Calculated properties

TaNb2Sn (Cmcm) by r2SCAN => density 10.78 g/cm³, energy above competing phases 37 meV/atom, cohesive energy 6.17 eV/atom, states at Fermi level 0.64 per eV per atom
Hf4PbSr3Ge4O20 (P2, monoclinic) by r2SCAN => density 6.63 g/cm³, energy above competing phases 2 meV/atom, cohesive energy 6.19 eV/atom
Hg2Se3S (P21, monoclinic) by r2SCAN+rVV10 => density 7.13 g/cm³, cohesive energy 2.19 eV/atom
Cs2NaIrF6 (Fm-3m) by r2SCAN => density 5.90 g/cm³, energy above competing phases -16 meV/atom, cohesive energy 4.03 eV/atom
Ga2Pt2O7 (P2/m, monoclinic) by r2SCAN => density 8.77 g/cm³, energy above competing phases 10 meV/atom, cohesive energy 4.64 eV/atom
Ta16B15 (C2, monoclinic) by r2SCAN => density 14.14 g/cm³, energy above competing phases 57 meV/atom, cohesive energy 7.91 eV/atom, states at Fermi level 0.25 per eV per atom
SnP (I4mm) by r2SCAN => density 5.55 g/cm³, cohesive energy 3.33 eV/atom, states at Fermi level 0.242 per eV per atom [experimental value: density = 5.68 g/cm³ (GeP type, tetragonal, high-pressure phase quenched to ambient, powder X-ray diffraction)]
VKO3 (Pma2, orthorhombic) by r2SCAN => density 2.80 g/cm³, energy above competing phases 35 meV/atom, cohesive energy 5.32 eV/atom [experimental value: VKO3 (orthorhombic, Pbcm): density = 2.848 g/cm³ (calculated from measured cell, X-ray density)]
Cu2LiO3 (I-4m2, tetragonal) by r2SCAN => density 4.97 g/cm³, energy above competing phases 67 meV/atom, cohesive energy 4.03 eV/atom, states at Fermi level 0.36 per eV per atom
Li2PdH4 (I4/mmm) by PBEsol => density 3.64 g/cm³, energy above competing phases 30 meV/atom, states at Fermi level 0.09 per eV per atom
AlBeCaCN (P3m1, trigonal) by r2SCAN => density 3.06 g/cm³, energy above competing phases 157 meV/atom, cohesive energy 5.04 eV/atom
Ga2Li (Cmmm, orthorhombic) by r2SCAN => density 5.11 g/cm³, energy above competing phases 91 meV/atom, states at Fermi level 0.27 per eV per atom
Y4As3Se (Pm-3m) by r2SCAN+rVV10 => density 5.65 g/cm³, energy above competing phases 7 meV/atom, cohesive energy 5.60 eV/atom, states at Fermi level 0.20 per eV per atom
La2O2Te3I2 (P-3m1, trigonal) by r2SCAN+rVV10 => density 5.87 g/cm³, energy above competing phases 127 meV/atom, cohesive energy 4.67 eV/atom
Nb6Zr (R-3, rhombohedral) by r2SCAN => density 8.26 g/cm³, energy above competing phases 53 meV/atom, cohesive energy 6.27 eV/atom, states at Fermi level 1.47 per eV per atom
half-Heusler SnPtSc by r2SCAN => density 9.18 g/cm³, energy above competing phases -125 meV/atom, cohesive energy 5.43 eV/atom, states at Fermi level 0.87 per eV per atom
Al2Be3Ce3O12 (Ia-3d, cubic) by r2SCAN => density 5.61 g/cm³, energy above competing phases 113 meV/atom, cohesive energy 6.52 eV/atom
RbBeP (Pnma) by r2SCAN+rVV10 => density 2.87 g/cm³, energy above competing phases -110 meV/atom, cohesive energy 3.35 eV/atom
zinc-blende BeS by r2SCAN+rVV10 => density 2.38 g/cm³, energy above competing phases -1237 meV/atom, cohesive energy 4.72 eV/atom [experimental value: density = 2.36 g/cm³ (cubic, 298 K), cohesive energy = 824 kJ/mol (heats of formation)]
Pb2Re2O9 (C2/c) by r2SCAN => density 6.16 g/cm³, energy above competing phases 45 meV/atom, cohesive energy 5.18 eV/atom
NbZr3N4 (C2/m, monoclinic) by r2SCAN => density 7.48 g/cm³, energy above competing phases 58 meV/atom, cohesive energy 7.07 eV/atom, states at Fermi level 0.32 per eV per atom
CoKO2 (Pbca, orthorhombic) by r2SCAN+U+rVV10 => density 3.67 g/cm³, energy above competing phases 28 meV/atom [experimental value: CoKO2 (tetragonal, P4/nmm): density = 3.65 g/cm³ (powder, directly measured, not X-ray density)]
Ga2Ni2V (P-3m1, trigonal) by PBEsol => density 7.62 g/cm³, energy above competing phases 172 meV/atom, states at Fermi level 0.87 per eV per atom
CuTiO3 (Ibca) by r2SCAN+U => density 5.03 g/cm³, energy above competing phases 61 meV/atom